Mg2Rh3In (Cmmm)
functional: DFT-r2SCAN
mean Bader charge (Mg): 1.59 e
mean Bader charge (Rh): -1.25 e
mean Bader charge (In): 0.55 e

Bi2MgO4 (P4_2/mbc)
functional: DFT-r2SCAN
field gradient Vzz (Bi): -65.4 ×10²¹ V/m²
field gradient's asymmetry (Bi): 0.12
quadrupole coupling size (Bi): 668 MHz
highest NQR line (Bi): 111 MHz
field gradient Vzz (Mg): -0.49 ×10²¹ V/m²
field gradient's asymmetry (Mg): 0.42

GdYH2I4 (P-6m2)
functional: r²SCAN+rVV10 shifted to the HSE06 gap
refractive index at long wavelengths: 2.23
electronic permittivity: 4.98
refractive index at 589 nm: 2.31
birefringence at long wavelengths: 0.017
birefringence at 589 nm: 0.025
Abbe number: 21

Ta3Nb4In (P4/mmm)
functional: DFT-r2SCAN
mean Bader basin volume (Ta): 19.1 Å³
mean Bader basin volume (Nb): 17.4 Å³
mean Bader basin volume (In): 20.4 Å³